Calculated properties

At the r2SCAN+rVV10//rev-vdW-DF2 level, an adlayer of Al(CH3) on Al/Cu-terminated θ-CuAl2(101) (1.41 nm² cell) (remark: not checked against measurements; lies above a mixture of thinner and denser layers in rev-vdW-DF2) shows a mean formation energy per adsorbate (2.8 per nm², against Al(s), CH4(g) and H2(g)) of 0.14 eV.

At the optB88-vdW//rev-vdW-DF2 level, the NH2-covered Al/Cu-terminated η2-CuAl(001) surface (axes b < c < a) (supercell area of 1.23 nm²) (remark: not checked against measurements; the surface itself rearranges; at best metastable in rev-vdW-DF2; may be far too high, as forms that rebuild the surface were set aside) shows a mean formation energy per adsorbate (9.7 per nm², against NH3(g) and H2(g)) of -0.83 eV.

At the optB88-vdW//rev-vdW-DF2 level, an adlayer of OH on Al-terminated Ni2Al3(10-11) (1.21 nm² cell) (remark: not checked against measurements; the surface itself rearranges; at best metastable in rev-vdW-DF2) shows a mean formation energy per adsorbate (14.1 per nm², against H2O(g) and H2(g)) of -1.65 eV, a mean formation energy per adsorbate (14.9 per nm², against H2O(g) and H2(g)) of -1.61 eV, a mean formation energy per adsorbate (16.5 per nm², against H2O(g) and H2(g)) of -1.52 eV and a mean formation energy per adsorbate (17.4 per nm², against H2O(g) and H2(g)) of -1.45 eV.

At the RPBE//rev-vdW-DF2 level, SiH(ads) on Ir(100) (supercell area of 1.19 nm²) shows a mean formation energy per adsorbate (0.8 per nm², against SiH4(g) and H2(g)) of -2.58 eV, a mean formation energy per adsorbate (2.5 per nm², against SiH4(g) and H2(g)) of -2.61 eV, a mean formation energy per adsorbate (5.0 per nm², against SiH4(g) and H2(g)) of -2.63 eV, a mean formation energy per adsorbate (7.6 per nm², against SiH4(g) and H2(g)) of -2.49 eV, a mean formation energy per adsorbate (8.4 per nm², against SiH4(g) and H2(g)) of -2.35 eV and a mean formation energy per adsorbate (10.1 per nm², against SiH4(g) and H2(g)) of -2.10 eV.

According to rev-vdW-DF2, an adlayer of Cp on Al-terminated D023-ZrAl3(110) (supercell area of 2.45 nm²) (remark: not checked against measurements) has a mean formation energy per adsorbate (3.7 per nm², against CH4(g) and H2(g)) of 5.21 eV, a mean formation energy per adsorbate (4.1 per nm², against CH4(g) and H2(g)) of 5.30 eV, a mean formation energy per adsorbate (4.5 per nm², against CH4(g) and H2(g)) of 5.47 eV and a mean formation energy per adsorbate (4.9 per nm², against CH4(g) and H2(g)) of 5.66 eV.

At the optB88-vdW//rev-vdW-DF2 level, CN(ads) on Rh(100) (supercell area of 1.16 nm²) shows a mean formation energy per adsorbate (13.8 per nm², against CH4(g), NH3(g) and H2(g)) of 3.08 eV.